{"compound": "NbP", "space_group": "I41md", "system": "structure type NbAs, tensile axis ∥ [001], other σij = 0", "method": "r2SCAN meta-GGA", "distance between the Nb-P neighbours that the load stretches most (at 27.5% tensile strain) [Å]": 2.842, "distance between the Nb-P neighbours that the load stretches most (at 30% tensile strain) [Å]": 2.886, "distance between the Nb-P neighbours that the load stretches most (at 32.5% tensile strain) [Å]": 2.929, "distance between the Nb-P neighbours that the load stretches most (at 35% tensile strain) [Å]": 2.976, "distance between the Nb-P neighbours that the load stretches most (at 37.5% tensile strain) [Å]": 3.024}